Simulation summary

At the r²SCAN+rVV10 level, the (110) surface of Li3AlP2 (Cmce) shows a γ_surf of 0.88 J/m^2. At the r²SCAN level, a (0001)-oriented HfHo2Os4Re4Sc surface (P3m1) shows a γ_surf of 2.49 J/m^2. At the r²SCAN level, a (105)-oriented CoFe4 surface (I4/mmm) shows a γ_surf of 2.66 J/m^2. According to r²SCAN, a (201)-oriented H2OZn surface (P213) has a γ_surf of 0.23 J/m^2. According to r²SCAN, a (112)-oriented Al3Fe5MnTiW2 surface (I-4m2) (spin-paired calculation) (remark: may be polar) has a γ_surf of 3.67 J/m^2. According to r²SCAN, the (210) surface of Ni2ZnAl (Fm-3m) (no spin) has a γ_surf of 2.09 J/m^2. According to r²SCAN, a (0001)-oriented Be3N3Ta surface (P-6m2) has a γ_surf of 1.89 J/m^2. According to r²SCAN+rVV10, a (10-1)-oriented Ba2S4Sn surface (P21/c) has a γ_surf of 0.47 J/m^2. According to r²SCAN+rVV10, the (10-12) face of Cu3As (tricopper arsenide) (P63cm) has a γ_surf of 0.90 J/m^2. According to r²SCAN+rVV10, the (01-1) surface of HgVO3 (P-1) has a γ_surf of 0.41 J/m^2. According to r²SCAN, the (10-17) face of CaZrO3 (calcium zirconium oxide) (R-3) has a γ_surf of 1.07 J/m^2. According to r²SCAN, a (0001)-oriented Bi2Hf2N surface (P-3m1) has a γ_surf of 0.07 J/m^2.